Calculated properties

Ba4 Bi3 Li1 O12 (Im-3m, cubic) (cell parameters taken from LiBa4Ta3O12) was studied in GW (G₀W₀@r2SCAN), where its calculated E_g (direct) equals 2.559 eV and its 50th-percentile optical transition energy equals 9.710 eV.
BaCuPS4 (I-4) was studied in LAK, where its calculated E_g (direct) equals 2.487 eV.
C5H10N2Te2 (C2/c, monoclinic) (at a pressure of 4 GPa) was studied in r2SCANh, where its calculated E_g (direct) equals 2.022 eV.
Within HSE06@PBE, Hf1 O1 S1 (P2_13, cubic) ([001] axis strained by +3%, remaining dimensions unchanged) is found to have a calculated E_g (direct) of 4.814 eV.
Within MS-B86bl, O8 Si2 Sn1 Zr1 (I-4, tetragonal) (+3% (001) biaxial strain, out-of-plane dimension fixed) is found to have a calculated E_g (direct) of 2.582 eV.
Sn2SeTe (Cm) was studied in HSE, where its calculated E_g (direct) equals 1.088 eV.
Within r²SCAN, scheelite-type ZrSiO4 (biaxial ε_∥ = -0.75%, (110) plane) is found to have a calculated E_g (direct) of 4.807 eV.
Within r²SCAN, Cd2 Hg1 Mg1 S4 (I-42m, tetragonal) is found to have a calculated E_g (direct) of 1.608 eV.